DFT results

| Crystal | System | Theory | Remark | Hf 4f7/2 binding energy (referenced to the vacuum level of the adsorbate-free surface, calibrated to one measured line) [eV] |
|---|---|---|---|---|
| hydroxyl-covered monoclinic HfO2(-111) with OH densities of 2.3 nm⁻² (terminal) and 2.3 nm⁻² (bridging) | Hf atom (in C3H9HfO3; bonded to 3 O, and to 2 O of the surface) of the adsorbed product of the step O-H* + Hf(OMe)4 → O-Hf(OMe)3* + MeOH, areal coverage of 0.76 per square nanometer | r2SCAN ΔSCF on r2SCAN+rVV10 geometries | its lab check passed, but had no case like this; its calibration, in a metal, may not carry over; the product may have lower forms; less sure for a transition metal in a compound | 21.32 |